[PBEsol] MnPtAs (manganese platinum arsenide) (No. 131): volume per atom = 17.7 Å³ per atom
[HSE06@PBE] Mg2SnGeO6 (R3): theoretical direct band gap = 4.762 eV
[PBE] intermetallic AuIn (No. 156), (0001) biaxial strain, ε = -2%: a = 3.530 Å, c = 25.24 Å, mass per unit volume = 11.40 g/cm³, average nearest-neighbour interatomic distance = 2.889 Å, d_min(Au–first shell) = 2.804 Å, distance from Au to its farthest first-shell neighbor = 2.889 Å
[PBE] MgCu2TiO4 (C2/m): a = 11.62 Å, unit cell dimension b = 3.061 Å, c = 5.331 Å, mass per unit volume = 4.673 g/cm³, average nearest-neighbour interatomic distance = 1.889 Å, angle between the a and c axes of the conventional cell = 99.24 deg